DFT results

Calculations on P trapped at a vacancy of Ir in IrO2 [P42/mnm] with RPBE on rescaled r²SCAN geometries (remark: not checked against measurements) yield a log10 of the vacancy concentration per host atom required to trap 50% of the P at 100 °C of -77.3, a log10 of the vacancy concentration per host atom required to trap 50% of the P at 400 °C of -43.0 and a log10 of the vacancy concentration per host atom required to trap 50% of the P at 800 °C of -27.2.
With r2SCAN, we obtain for phosphorus trapped by the aluminum vacancy in Ni-Al compound Ni2Al3 [P-3m1] (the lowest of the inequivalent Al sites) (remark: not checked against measurements; includes the vacancy's move to another kind of site) a log10 of the vacancy concentration per host atom required to trap 50% of the P at 100 °C of -49.8, a log10 of the vacancy concentration per host atom required to trap 50% of the P at 400 °C of -27.9 and a log10 of the vacancy concentration per host atom required to trap 50% of the P at 800 °C of -17.6.